YNb2Fe2 (I4/mmm, No. 139) by r2SCAN → ħω_p 3.31 eV, root-mean-square Fermi velocity 3.77 ×10⁵ m/s, ρ0 × λ 17.8 ×10⁻¹⁶ Ω m², minimum plasma frequency 2.66 eV, maximum plasma frequency 3.59 eV, ρλ product along the best axis 16.0 ×10⁻¹⁶ Ω m²
CrI2 (C2/m, No. 12) by r²SCAN+U+rVV10 → density of states effective mass of holes 2.3 m0, valence band effective density of states Nv at 300 K 8.8e+19 cm⁻³, E(VB) − E(VB−1) in the spin channel of the valence-band maximum 0.58 eV
K2CeCuF8 (P-1, No. 2) by HSE06 → highest Cu on-site moment magnitude within atom-centered spheres 0.80 μB
Nb4VW3 (Pmmm, No. 47) by r2SCAN → worst-axis ρ0λ 13.4 ×10⁻¹⁶ Ω m²